With HISS, we obtain for O interstitial in low-density amorphous InGaZnO4 (5.24 g/cm³) (at a site where it rests at charge 0 as a peroxide ion, with O bonded to Ga at 1.94 Å, Ga at 1.97 Å, and O bonded to Zn at 1.97 Å, In at 2.34 Å, Fermi level at the conduction band minimum, against ½O2) (remark: a learned potential made the glass; not checked against measurements, and a related check on crystals missed; one site in one model) a defect formation energy, q = 0 of 0.92 eV.
With rev-vdW-DF2, we obtain for the CH2CHCHCHCHCH ring adsorbed on Ru(10-11) (remark: this method missed its lab check) a formation energy relative to CH4(g) and H2(g) of 3.82 eV.
Calculations on O-precovered Rh(111) (9.9 O per nm²) with adsorbed Rh(CH2CHCH)(CO)2 (slab area 1.01 × 10⁻¹⁴ cm² per cell) with RPBE//rev-vdW-DF2 (remark: the same calculation in rev-vdW-DF2 missed its lab check on clean surfaces; the layer rearranges into a higher form than its reference, and a lower one may exist; the search may have missed a lower arrangement of the layer) yield a formation energy referenced to solid Rh and gas-phase CH4, H2O and H2 of 9.39 eV.
Calculations on CH2C(O)CHC(C)O on Mo(111) with r2SCAN+rVV10//rev-vdW-DF2 (remark: the same calculation in rev-vdW-DF2 missed its lab check) yield a formation energy w.r.t. CH4(g) + H2O(g) + H2(g) of 3.49 eV.
Calculations on an interstitial O2 in amorphous InGaZnO_x (In:Ga:Zn = 3:1:1) (at a void-edge site hosting molecular O2 (S = 1) at q = 0, neither O coordinated to a metal, EF = EC, O2 gas reference) with DD-PBE0 (remark: a learned potential made the glass; not checked against measurements, and a related check on crystals missed; without dispersion; one site in one model) yield a defect formation energy, q = 0 of 1.08 eV, a defect formation energy, q = -1 of 0.05 eV and a defect formation energy, q = -2 of -0.41 eV.
With PBEsol, we obtain for Cu di-vacancy in copper (Fm-3m, #225) (remark: the same calculation in r2SCAN missed its lab check on diffusion in compounds, but not in pure metals) a formation energy of 2.46 eV.
Calculations on vacant O site near the boundary between non-crystalline Al2O3 and non-crystalline In3GaZn2O8 (2.6 Å from interface 1 in a-In3GaZn2O8, coordinated by 3 In and 1 Zn, EF at the a-In3GaZn2O8 VBM, chemical potential referenced to O2 molecules) with HISS (remark: one site in one model; not converged with the cell's size; not checked against measurements) yield a formation energy (q = +1) of 0.92 eV.
With HISS, we obtain for interstitial H near the interface of SiO2 on Si0.75Ge0.25(110) strained to Si (5.2 Å into the amorphous SiO2 from interface 2, bonded to 1 O at charge +1, bonded to 1 Si at charge -1, Fermi level at the VBM of Si0.75Ge0.25, against H2 molecules) (remark: one site in one model; not checked against measurements) a formation energy (q = +1) of 0.73 eV, a formation energy (q = 0) of 2.36 eV and a formation energy (q = -1) of 3.06 eV.
Calculations on RuH2(PF3) adsorbed on Ru/Si-terminated CsCl-type RuSi(110) with optB88-vdW//rev-vdW-DF2 (remark: the same calculation in rev-vdW-DF2 missed its lab check) yield a formation energy referenced to solid Ru and gas-phase HF, PH3 and H2 of -2.49 eV.
With rev-vdW-DF2, we obtain for atomic N coadsorbed with 9.7 preadsorbed O atoms per nm² on Ir(111) (slab area 1.03 × 10⁻¹⁴ cm² per cell) (remark: this method missed its lab check on clean surfaces; the layer rearranges into a higher form than its reference, and a lower one may exist; the search may have missed a lower arrangement of the layer) a formation energy relative to NH3(g) and H2(g) of 2.05 eV and a change in adsorption energy relative to the clean surface (positive = weaker binding) of 1.56 eV.
Calculations on interstitial O in non-crystalline Ga-Zn oxide of metal ratio Ga:Zn = 1:5 (site geometry at q = 0: peroxide, O(1)–Zn 2.03, 2.04 Å, O(2)–Zn 1.90, 2.16 Å, EF = EC, ½O2 reference) with HSE06 (remark: a learned potential made the glass; not checked against measurements, and a related check on crystals missed; a single hole may be bound too weakly; one site in one model) yield a defect formation energy, q = -1 of -0.38 eV.
With DD-PBE0, we obtain for O-site N in amorphous In-Zn mixed oxide ([In]:[Zn] = 1:1) (replacing O that had bonds to Zn (1.95 and 2.08 Å) and In (2.07 and 2.14 Å), n-type limit (EF at CBM), ½N2 and ½O2 reservoirs) (remark: a learned potential made the glass; not checked against measurements, and a related check on crystals missed; a single hole may be bound too weakly; one site in one model) a defect formation energy, q = 0 of 4.94 eV.
Calculations on CCC adsorbate on CoSi2(111), Si-terminated with rev-vdW-DF2 (remark: this method missed its lab check; the surface itself rearranges) yield a formation energy relative to CH4(g) and H2(g) of 6.39 eV.
Calculations on Ti(CH3C(CH2)CH3)Br3 adsorbed on a (110)-oriented, aluminum-terminated Al3Ti substrate with r2SCAN+rVV10//rev-vdW-DF2 (remark: the same calculation in rev-vdW-DF2 missed its lab check; some starts fell apart, so it may be short-lived) yield a formation energy referenced to solid Ti and gas-phase HBr, CH4 and H2 of -2.73 eV.
Calculations on CCHCC adsorbed on IrAl(110) exposing both Al and Ir atoms with r2SCAN+rVV10//rev-vdW-DF2 (remark: the same calculation in rev-vdW-DF2 missed its lab check) yield a formation energy relative to CH4(g) and H2(g) of 7.09 eV.
Calculations on the CH3CH2CH2CH adsorbate on a Si/Ti-terminated (131) slab of C54-type TiSi2 (bulk axes a < b < c) with r2SCAN+rVV10//rev-vdW-DF2 (remark: the same calculation in rev-vdW-DF2 missed its lab check) yield a formation energy relative to CH4(g) and H2(g) of 2.10 eV.
Calculations on a Si vacancy near the interface of SiO2 on Si(110) (1.0 Å into the Si from interface 1, at a site bonded to 1 O + 3 Si, Fermi level at the VBM of Si, against Si) with HSE06 (remark: one site in one model; includes a wider rearrangement of the stack; not converged with the cell's size; not checked against measurements) yield a formation energy (q = +2) of 2.06 eV.
Calculations on W(OH)Cl4 on Si-terminated tetragonal WSi2(112) with RPBE//rev-vdW-DF2 (remark: the same calculation in rev-vdW-DF2 missed its lab check; the surface itself rearranges; some starts fell apart, so it may be short-lived) yield a formation energy referenced to solid W and gas-phase HCl, H2O and H2 of -1.90 eV.
Calculations on Cl_i in a-In-Ga-Zn-O (In:Ga:Zn = 1:3:2) (mean over sites, EF = Ec, versus ½Cl2) with DD-PBE0 (remark: a learned potential made the glass; not checked against measurements) yield a defect formation energy, q = -1 of -1.45 eV.
Calculations on interstitial F in non-crystalline In-Zn oxide of metal ratio In:Zn = 1:3 (fluoride site at q = -1, bond lengths F–Zn 2.05 and 2.05 Å, F–In 2.19 Å, EF at the CBM, relative to ½F2) with HSE06 (relaxed in HSE06) (remark: a learned potential made the glass; not checked against measurements; one site in one model) yield a defect formation energy, q = -1 of -2.56 eV.
Calculations on CHCCH on W(110) with r2SCAN+rVV10//rev-vdW-DF2 (remark: the same calculation in rev-vdW-DF2 missed its lab check) yield a formation energy relative to CH4(g) and H2(g) of 1.84 eV.
Calculations on F_i in a-In-Ga-Zn-O (In:Ga:Zn = 1:4:1) (site of a twofold-coordinated fluoride anion at charge -1, F–Ga and F–In distances of 2.02 and 2.11 Å respectively, Fermi energy at the conduction band edge, with respect to ½F2) with HISS (remark: a learned potential made the glass; not checked against measurements; one site in one model) yield a defect formation energy, q = -1 of -4.14 eV.
With DD-PBE0, we obtain for an interstitial O2 molecule in amorphous In-Ga-Zn oxide (In:Ga:Zn = 4:2:3) (at a site beside a void where it rests at charge 0 as a triplet O2 molecule, with O bonded to no metal, and O bonded to In at 2.59 Å, Fermi level at the conduction band minimum, against O2 gas) (remark: a learned potential made the glass; not checked against measurements, and a related check on crystals missed; without dispersion; one site in one model) a defect formation energy, q = 0 of 1.08 eV and a defect formation energy, q = -2 of -0.83 eV.